Computed values

formula  symmetry  case  theory  remark  result
NaBa3P  P63/mmc  -  WC  -  D(E) averaged from about 0.4 eV below to about 0.4 eV above EF 1.105 states/eV per atom
UFeSi  Pnma, orthorhombic  -  GAM  doubtful: a missing or small moment may come from starting with too little spin, or none  D(E) averaged from about 0.4 eV below to about 0.4 eV above EF 1.689 states/eV per atom
monoclinic tungsten diphosphide  -  Y on the W site, site fraction 1/12  PBEsol  -  D(E) averaged from about 0.4 eV below to about 0.4 eV above EF 0.324 states/eV per atom
TaW3S2Se6  P-6m2  P substituting for Se (site 1 of 3), 1 in 18  r2SCAN  -  D(E) averaged from about 0.4 eV below to about 0.4 eV above EF 0.166 states/eV per atom
PtCo2Rh3Al6  Cmmm  -  GAM  -  D(E) averaged from about 0.4 eV below to about 0.4 eV above EF 0.387 states/eV per atom; spin polarization near EF 21.78 %; largest on-site spin moment 0.739 μ_B
Ag₅AuSn₄Sb₄  P1̄, triclinic  -  PBEsol  -  D(E) averaged from about 0.4 eV below to about 0.4 eV above EF 0.418 states/eV per atom
TiCo₈  I4/mmm, tetragonal  neutral vacancy on the Co sublattice (next to 11 Co and 1 Ti), 27-atom supercell  r2SCAN+rVV10  doubtful  D(E) averaged from about 0.4 eV below to about 0.4 eV above EF 0.773 states/eV per atom; spin polarization near EF -62.40 %; cell spin magnetic moment 35.93 μ_B; largest on-site spin moment 1.864 μ_B
anti-ThCr2Si2-type La₂BiO₂  -  B on the O site, site fraction 1/10  HSE06  -  D(E) averaged from about 0.4 eV below to about 0.4 eV above EF 0.150 states/eV per atom
Sc₄C₂F  R3̄m, rhombohedral  neutral vacancy on the Sc sublattice (6-fold site), 28-atom supercell  HSE06  -  D(E) averaged from about 0.4 eV below to about 0.4 eV above EF 0.309 states/eV per atom
Sn₂Ge₃  I4₁, tetragonal  -  optPBE-vdW  -  D(E) averaged from about 0.4 eV below to about 0.4 eV above EF 0.065 states/eV per atom
WIrRh₃Ni₃  P4̄m2, tetragonal  -  MS-PBEl  -  D(E) averaged from about 0.4 eV below to about 0.4 eV above EF 1.162 states/eV per atom; spin polarization near EF -8.91 %; largest on-site spin moment 0.596 μ_B
Ba₂Zn₆Sn₃  P31m, trigonal  La on the Ba site, site fraction 1/6  MS0  -  D(E) averaged from about 0.4 eV below to about 0.4 eV above EF 0.252 states/eV per atom
Hf₅In₃  Cmmm, orthorhombic  neutral vacancy on the In sublattice (next to 8 Hf and 4 In), 32-atom supercell  HSE06  -  D(E) averaged from about 0.4 eV below to about 0.4 eV above EF 0.605 states/eV per atom
Ti3Ta2NbRu6  I4mm  neutral Ti vacancy (site 3 of 3), 24-atom cell  PBEsol  -  D(E) averaged from about 0.4 eV below to about 0.4 eV above EF 0.608 states/eV per atom
Ti₂NbGe₂  P4/mbm, tetragonal  neutral vacancy on the Nb sublattice, 40-atom supercell  vdW-DF-cx  -  D(E) averaged from about 0.4 eV below to about 0.4 eV above EF 0.614 states/eV per atom
Ti₂TaNbCo₁₂  P4/mmm, tetragonal  neutral vacancy on the Co sublattice (next to 8 Co, 2 Ta and 2 Ti), 32-atom supercell  r2SCAN  -  D(E) averaged from about 0.4 eV below to about 0.4 eV above EF 0.698 states/eV per atom; spin polarization near EF -83.17 %; cell spin magnetic moment 17.11 μ_B; largest on-site spin moment 1.462 μ_B
NbPd₂  Immm, orthorhombic  Mn on the Pd site, Mn doping level: 25%  HSE06  -  D(E) averaged from about 0.4 eV below to about 0.4 eV above EF 0.496 states/eV per atom; spin polarization near EF -10.59 %; cell spin magnetic moment 3.824 μ_B; largest on-site spin moment 4.292 μ_B
MgTi₂C  P6₃/mmc, hexagonal  -  TM  -  D(E) averaged from about 0.4 eV below to about 0.4 eV above EF 0.747 states/eV per atom
WMo₂Ru₅  Fmm2, orthorhombic  -  HSE06  -  D(E) averaged from about 0.4 eV below to about 0.4 eV above EF 0.565 states/eV per atom
PtPdAgGa  P4mm  neutral Ga vacancy, 32-atom cell  optB88-vdW  -  D(E) averaged from about 0.4 eV below to about 0.4 eV above EF 0.275 states/eV per atom
SrLa2Ag  P4mm  neutral La vacancy (next to 4 Ag, 8 La and 1 Sr), 32-atom cell  PBEsol  -  D(E) averaged from about 0.4 eV below to about 0.4 eV above EF 1.169 states/eV per atom
Ti₂MoGe₂Si₄  C222, orthorhombic  Sn on the Ge site, site fraction 1/8  HSE06  -  D(E) averaged from about 0.4 eV below to about 0.4 eV above EF 0.247 states/eV per atom
TiPt₂Cu  P4/mmm, tetragonal  Mn on the Cu site, site fraction 1/8  optPBE-vdW  -  D(E) averaged from about 0.4 eV below to about 0.4 eV above EF 0.551 states/eV per atom; spin polarization near EF -13.35 %; cell spin magnetic moment 4.122 μ_B; largest on-site spin moment 3.688 μ_B
Ti₄GeN₂  Cmcm, orthorhombic  Sn on the Ti site (14-fold site), site fraction 1/24  r2SCAN+SOC  -  D(E) averaged from about 0.4 eV below to about 0.4 eV above EF 0.496 states/eV per atom